{"formula": "ThCr2Si2-type SrCo₂Si₂", "case": "+0.5% isotropic strain within the (001) plane", "xc": "HSE06", "density of states within about 0.2 eV of the Fermi energy [states/eV per atom]": 0.203, "E_strain [meV/atom]": 0.535, "average in-plane stress (tensile positive) [GPa]": 1.153}